First-principles data

Within r2SCAN meta-GGA, lattice diffusion of Cu in Al (remark: this method missed its lab check) is found to have a vacancy-mediated migration barrier of substitutional Cu on Al sites, as an Cu–vacancy pair of 0.65 eV.